According to LAK on r2SCAN geometries, an O atom (bonded to 3 Ga at 1.88 to 1.93 Å) in am-Ga$_2$O$_3$ (non-defective cell, melt-quench realization 3) (remark: such values missed their lab check; a learned potential made the glass) has a ¹⁷O quadrupole coupling C_Q (eQV_zz/h) of 5.07 MHz.
According to r2SCAN+rVV10, the reaction Si-N + HF → Si-F + H-N of one molecule with one Si-N bond in H-containing amorphous SiBCN (8 at.% H, simulated as Si$_{28}$B$_{24}$N$_{54}$C$_8$H$_{10}$) (one typical site with d(Si–N) = 1.74 Å, CN(attacked Si) = 4 N, CN(leaving N) = 1 B + 2 Si, angles at N = 116° and 121° to this bond) (remark: the glass is a bond-switching model; other bonds change too; this glass's gap and easiest reactions may be those of defects) has a ZPVE contribution to the reactant-complex energy (w.r.t. the infinitely separated molecule and glass) of 0.06 eV.
At the binary-encounter-Bethe (BEB) theory on Hartree-Fock orbitals with an ωB97M-V threshold level, gaseous SbH3 (name: antimony trihydride) (remark: not checked against measurements) shows a total electron-impact ionization cross section at 70 eV of 5.92 Å², a total electron-impact ionization cross section at 100 eV of 5.37 Å², a total electron-impact ionization cross section at 200 eV of 3.84 Å², a total electron-impact ionization cross section at 500 eV of 2.08 Å² and a total electron-impact ionization cross section at 1000 eV of 1.22 Å².
At the r2SCAN+rVV10//rev-vdW-DF2 level, *CH$_3$N(CH$_3$)CHCH(CH$_3$)O → *CH$_3$CHCHN(CH$_3$)CH$_3$ + *O on the Ni/Si-terminated NiSi(111) facet (remark: the same calculation in rev-vdW-DF2 missed its lab check) shows an activation energy from the adsorbed reactant of 1.07 eV.
At the HSE06 level, monoclinic P21/c Hf$_{0.5}$Zr$_{0.5}$O$_2$ with 6.25% cation-site B doping and 1.56% of O sites vacant for charge compensation (cell and ions relaxed to zero stress, single Hf$_{15}$Zr$_{15}$B$_2$O$_{63}$ SQS cell) (remark: not checked against measurements) shows a calculated band-gap energy (counting any defect levels) of 5.5 eV.
According to transition-state theory on optB88-vdW//r2SCAN+rVV10, the reaction O-H* + GeCl4 → O-GeCl3* + HCl on amorphous SiO$_2$ film surface with an areal OH density of 4.1/nm² (A = 1.45 nm², P = 10 Pa) (remark: r2SCAN+rVV10 missed its lab check on sticking probabilities; a higher saddle may lie on the way; one patch of a glass that a learned potential made; the adsorbed and transition states count from slightly different forms of the surface; the slab has a lower form) has an Arrhenius activation energy at 250 °C, relative to the adsorbed state of 1.05 eV and a log10 of the rate constant from the adsorbed state in s⁻¹ at 250 °C of 1.4.
According to ωB97X-D3(BJ), the reactant complex of the gas-phase reaction Hf(CH3O)(MeCp)2(CH3) + C6H5OH → Hf(OC6H5)(MeCp)2(CH3) + CH3OH (singlet; second reactant: a molecular model of a phenolic hydroxyl; surface modeled: an oxidised carbon mask, or a resist) has a r(Hf–O) of the scissile bond of 1.99 Å, a Mayer bond index of the Hf-O bond that the reaction cleaves of 0.82, a r(H–O) of the scissile bond of 0.98 Å, a Mayer bond index of the H-O bond that the reaction cleaves of 0.89, a Hf-O internuclear distance for the bond formed in going from reactants to products of 3.90 Å and a Hf–O Mayer BO (bond made in the reaction) of 0.05.
According to rev-vdW-DF2//r2SCAN+rVV10, the etch step (*N)3SiF + HF(g) + NH3(g) → (*N)2SiF2 + *NH + NH3(g) (HF breaking the Si-N back bond, with NH3 as the proton's relay) on amorphous Si$_3$N$_4$ functionalized with NH$_2$ (4.3/nm²) and NH (4.3/nm²) (Si site, starting coordination 1 F (1.60 Å) + 3 N (1.73, 1.76, 1.78 Å), rupture of the 1.73 Å bond, lateral cell area 1.16 nm²) (remark: not checked against measurements; a better way to the gas may need less; its edge-sharing tetrahedra may be unusually reactive; one patch of a glass that a learned potential made; one site of one small amorphous model; other bonds change too; the surface is metastable, as it has a lower form) has an energy required to desorb the volatile reaction product of 0.44 eV.